We ran r2SCAN on Mg3ZrAu4 (P4/mmm) and found that its relative change in magnetic moment per unit volumetric strain, (dM/M)/(dV/V) is 0.08 and its bulk modulus is 100 GPa.
We ran r2SCAN+U on FeCsBP3O11 (No. 62) and found that its relative change in magnetic moment per unit volumetric strain, (dM/M)/(dV/V) is 0.01 and its bulk modulus is 89.3 GPa.
When BaSr2Cu3O6 (P4/mmm) is calculated with r2SCAN, the relative change in magnetic moment per unit volumetric strain, (dM/M)/(dV/V) is 6.70 and the bulk modulus is 87.3 GPa.
We ran r2SCAN on Ru4MnTi3 (No. 123) and found that its relative change in magnetic moment per unit volumetric strain, (dM/M)/(dV/V) is 0.76 and its bulk modulus is 214 GPa.
We ran r2SCAN on Sn3Pr5 (No. 140) (remark: 4f moments left out) and found that its relative change in magnetic moment per unit volumetric strain, (dM/M)/(dV/V) is 1.19 and its bulk modulus is 50.0 GPa.
We ran r2SCAN on Co2Ta2Ti3 (No. 12) and found that its relative change in magnetic moment per unit volumetric strain, (dM/M)/(dV/V) is 6.89 and its bulk modulus is 162 GPa.
We ran r2SCAN on VLaGe3 (No. 194) and found that its relative change in magnetic moment per unit volumetric strain, (dM/M)/(dV/V) is 2.20 and its bulk modulus is 88.2 GPa.
When Al3Co2Fe (No. 123) is calculated with r2SCAN, the relative change in magnetic moment per unit volumetric strain, (dM/M)/(dV/V) is 2.54 and the bulk modulus is 158 GPa.
We ran r2SCAN on InRuCoZr (No. 216) and found that its relative change in magnetic moment per unit volumetric strain, (dM/M)/(dV/V) is 4.02 and its bulk modulus is 153 GPa.
When RuCoLa3 (No. 11) is calculated with r2SCAN, the relative change in magnetic moment per unit volumetric strain, (dM/M)/(dV/V) is 1.07 and the bulk modulus is 47.8 GPa.
We ran r2SCAN on PtSr8P2 (No. 12) and found that its relative change in magnetic moment per unit volumetric strain, (dM/M)/(dV/V) is 0.84 and its bulk modulus is 24.5 GPa.
We ran r2SCAN+rVV10 on Sc5Te4 (No. 87) and found that its relative change in magnetic moment per unit volumetric strain, (dM/M)/(dV/V) is 0.11 and its bulk modulus is 46.0 GPa.
We ran r2SCAN on AlMnCa2Se5 (No. 36) and found that its relative change in magnetic moment per unit volumetric strain, (dM/M)/(dV/V) is 0.26 and its bulk modulus is 44.1 GPa.
We ran r2SCAN on Pt2CoHf (No. 123) and found that its relative change in magnetic moment per unit volumetric strain, (dM/M)/(dV/V) is 1.72 and its bulk modulus is 217 GPa.
When Ga2Ir2Co2MnHf (No. 115) is calculated with r2SCAN, the relative change in magnetic moment per unit volumetric strain, (dM/M)/(dV/V) is 0.93 and the bulk modulus is 198 GPa.
When MnAgF5 (No. 15) is calculated with r2SCAN+U, the relative change in magnetic moment per unit volumetric strain, (dM/M)/(dV/V) is 0.13 and the bulk modulus is 28.8 GPa.
When Sc7C2Bi3 (No. 65) is calculated with r2SCAN, the relative change in magnetic moment per unit volumetric strain, (dM/M)/(dV/V) is 0.82 and the bulk modulus is 72.6 GPa.
We ran r2SCAN on VCo2Zn (P4/mmm) and found that its relative change in magnetic moment per unit volumetric strain, (dM/M)/(dV/V) is 1.68 and its bulk modulus is 175 GPa.
We ran r2SCAN on YLa4Ca (No. 123) and found that its relative change in magnetic moment per unit volumetric strain, (dM/M)/(dV/V) is 1.94 and its bulk modulus is 23.8 GPa.
We ran r2SCAN on TiW2 (P-3m1) and found that its relative change in magnetic moment per unit volumetric strain, (dM/M)/(dV/V) is 3.22 and its bulk modulus is 237 GPa.
When IrNi5 (No. 189) is calculated with r2SCAN, the relative change in magnetic moment per unit volumetric strain, (dM/M)/(dV/V) is 0.66 and the bulk modulus is 240 GPa.
We ran r2SCAN on Y3Sn2 (P4/mbm) and found that its relative change in magnetic moment per unit volumetric strain, (dM/M)/(dV/V) is 0.02 and its bulk modulus is 65.7 GPa.
We ran r2SCAN on CuCoZr2 (No. 11) and found that its relative change in magnetic moment per unit volumetric strain, (dM/M)/(dV/V) is 8.15 and its bulk modulus is 123 GPa.
When CoMnP (No. 62) is calculated with r2SCAN, the relative change in magnetic moment per unit volumetric strain, (dM/M)/(dV/V) is 0.91 and the bulk modulus is 170 GPa.